We ran BEEF-vdW on selenium replacing phosphorus (Se_{P}) in cubic Np1 P1 (Fm3̄m) (Se doping level: 25%) and found that its electronic DOS in a window of about ±0.4 eV centered on the Fermi energy is 2.517 states/eV per atom, its spin polarization near the Fermi level is 87.70 %, its net spin magnetisation per cell is 15.94 μB and its largest local spin magnetic moment μ_spin is 3.800 μB.
When a neutral Rh-on-Mg antisite in MgRh2Al (P4/mmm) (32-atom cell) is calculated with r2SCAN, the electronic DOS in a window of about ±0.4 eV centered on the Fermi energy is 0.408 states/eV per atom.
We ran r²SCAN+SOC on a neutral aluminum antisite on the boron site (Al_{B}) in tetragonal Al3 B2 Ru4 (P4/mmm) (36-atom simulation cell) and found that its electronic DOS in a window of about ±0.4 eV centered on the Fermi energy is 0.268 states/eV per atom.
We ran PBEsol on hafnium replacing yttrium (Hf_{Y}) in trigonal Mg1 Rh1 Y1 (P31m) (1/9 substitution) and found that its electronic DOS in a window of about ±0.4 eV centered on the Fermi energy is 0.575 states/eV per atom.
We ran r2SCAN on aluminum replacing magnesium (Al_{Mg}) in tetragonal Mg1 Pt2 (I4₁/amd) (1/8 substitution) and found that its electronic DOS in a window of about ±0.4 eV centered on the Fermi energy is 0.396 states/eV per atom.
We ran r2SCAN on a neutral Zn vacancy (next to 6 Sc, 3 Zn and 2 Zr) in Sc2Zr3Zn2 (R3m) (28-atom cell) and found that its electronic DOS in a window of about ±0.4 eV centered on the Fermi energy is 0.768 states/eV per atom.
When trigonal Al1 Ga2 Pd2 (P3̄m1) is calculated with PBEsol, the electronic DOS in a window of about ±0.4 eV centered on the Fermi energy is 0.251 states/eV per atom.
We ran r2SCAN on magnesium replacing manganese (Mg_{Mn}) in tetragonal Mn1 Pd5 S1 (P4/mmm) (1/4 substitution) and found that its electronic DOS in a window of about ±0.4 eV centered on the Fermi energy is 0.384 states/eV per atom, its spin polarization near the Fermi level is 9.08 %, its net spin magnetisation per cell is 14.97 μB and its largest local spin magnetic moment μ_spin is 4.414 μB.
We ran PBEsol on trigonal Ag2 F8 Ti1 (P3̄m1) and found that its electronic DOS in a window of about ±0.4 eV centered on the Fermi energy is 0.189 states/eV per atom.
When vanadium replacing zirconium in monoclinic ordered Zr₀.₅Ti₀.₅Se₂ (P2/m) (1/4 substitution) is calculated with r²SCAN+rVV10, the electronic DOS in a window of about ±0.4 eV centered on the Fermi energy is 0.251 states/eV per atom, the spin polarization near the Fermi level is 42.00 %, the net spin magnetisation per cell is 1.46 μB and the largest local spin magnetic moment μ_spin is 1.529 μB.
When magnesium replacing tantalum (Mg_{Ta}) (site 2 of 2) in monoclinic Se3 Ta1 (P2₁/m) (1/8 substitution) is calculated with HSE06, the electronic DOS in a window of about ±0.4 eV centered on the Fermi energy is 0.159 states/eV per atom.
When a neutral platinum vacancy (V_{Pt}) (site 2 of 3) in tetragonal Ca2 Ga1 Pt4 Zn3 (P4̄m2) (30-atom simulation cell) is calculated with PBEsol, the electronic DOS in a window of about ±0.4 eV centered on the Fermi energy is 0.354 states/eV per atom.
We ran PBEsol on indium replacing titanium (In_{Ti}) (15-fold site) in hexagonal Ti₅Si₃ (1/20 substitution) and found that its electronic DOS in a window of about ±0.4 eV centered on the Fermi energy is 0.717 states/eV per atom.
We ran LDA on tetragonal ordered Sc₂Mg₀.₅Zn₀.₅Ga (P4/mmm) and found that its electronic DOS in a window of about ±0.4 eV centered on the Fermi energy is 0.692 states/eV per atom.
When Cu substituting for Au in Au3Ag3Al2 (P-62m) (1 in 9) is calculated with LDA, the electronic DOS in a window of about ±0.4 eV centered on the Fermi energy is 0.213 states/eV per atom.
We ran TASK on a neutral Cr-on-Mo antisite in Hf2Mo3Cr (R-3m) (24-atom cell) and found that its electronic DOS in a window of about ±0.4 eV centered on the Fermi energy is 0.553 states/eV per atom.